Simulation summary

With rVV10, we obtain for In2AlAs2N (Imm2) a volume of 22 Å³ per atom.
Calculations on Li2PdH6 (Fm-3m) with r²SCAN yield a lowest optical phonon at the zone centre (negative if imaginary) of 22.24 cm⁻¹, a mean electronic relative permittivity of 4.243, a long-wavelength refractive index (mean over directions) of 2.060 and a birefringence (extraordinary less ordinary index) of 0.000.
With r²SCAN, we obtain for KMgRhH6 (F-43m) a volume of 10 Å³ per atom.
With PET-MAD-S 1.6 (machine-learned potential), we obtain for Cu4Zn2Sn2Se7S (P1) (at 4.5 gigapascals) (remark: without LO-TO splitting) a top optical phonon of 323 cm⁻¹.
Calculations on RuRhGa2 (P4/mmm) with PET-OMAD-S (machine-learned potential) yield an elastic constant C44 of 99.48 GPa, a Poisson's ratio (Hill average) of 0.301, a longitudinal speed of sound in a polycrystal of 5.498 km/s, a transverse speed of sound in a polycrystal of 2.934 km/s and an elastic Debye temperature of 411.9 K.
With vdW-DF-cx, we obtain for beta-Ag2CdI4 (I-42m) ((100) in-plane biaxial strain of +2.4%, no out-of-plane cell relaxation) a lowest optical phonon at the zone centre (negative if imaginary) of 30.05 cm⁻¹.
Calculations on CuInSn (P42/mmc) with WC (remark: doubtful: it includes the strain energy of another functional's geometry) yield an energy of formation of 0.0 eV per atom.
With PBEsol, we obtain for RbAgAsCl6 (C2) (constrained to the KAgAsCl6 lattice) (remark: doubtful: the average over energy may be far from the value at the Fermi level itself, and can even change the other way) a density of states within about 0.2 eV of the Fermi level of 0.553 states/eV per atom.
With vdW-DF, we obtain for SrCaPt2Ga2 (P-3m1) (constrained to the SrYPt2Ga2 lattice) a density of states within about 0.2 eV of the Fermi level of 0.575 states/eV per atom.
With r²SCAN, we obtain for Cs2Mg2PSb (P4mm) an energy of formation of -0.7 eV per atom.
With PET-MAD-S 1.6 (machine-learned potential), we obtain for Pd2B (Pnnm) (-1.2% isotropic strain within the (100) plane) a lowest optical phonon at the zone centre (negative if imaginary) of 99.02 cm⁻¹.
Calculations on Al7P3As2Sb2 (R3m) (constrained to the Ga7P3As2Sb2 lattice) with GW (G0W0 from r2SCAN) yield a calculated smallest direct gap of 1.610 eV.